{"formula": "Cl1 P1 Sn1 Zn1", "case": "two-dimensional (2D) nanosheet", "xc": "HSE03", "remark": "doubtful", "E_vac − E_VBM [eV]": 5.00}
{"formula": "Ag1 Br4 Sb1", "case": "two-dimensional (2D) nanosheet", "xc": "PBEsol", "E_vac − E_VBM [eV]": 5.88}
{"formula": "Br1 Ge2 P1", "case": "two-dimensional (2D) nanosheet, in-plane ε_xx = ε_yy = -1.2%", "xc": "HSE06", "E_vac − E_VBM [eV]": 5.81}
{"formula": "plumbous chloride (PbCl₂)", "case": "two-dimensional (2D) nanosheet, uniaxially strained by -0.5% along a shortest lattice vector", "xc": "HSE06", "E_vac − E_VBM [eV]": 7.93}
{"formula": "Ga4TeSeS2", "case": "sheet", "xc": "HSE06@PBE", "remark": "doubtful", "E_vac − E_VBM [eV]": 6.00}
{"formula": "ordered W₀.₅Mo₀.₅Se₂", "case": "two-dimensional (2D) nanosheet, in-plane ε_xx = ε_yy = +2%", "xc": "PW91", "E_vac − E_VBM [eV]": 5.36}
{"formula": "Ge1 Sc2 Te4", "case": "two-dimensional (2D) nanosheet, uniaxially strained by +0.8% along a shortest lattice vector", "xc": "SCAN", "E_vac − E_VBM [eV]": 5.51}
{"formula": "Bi2 Ge1 Te4", "case": "two-dimensional (2D) nanosheet", "xc": "HSE06@PBE", "E_vac − E_VBM [eV]": 5.45}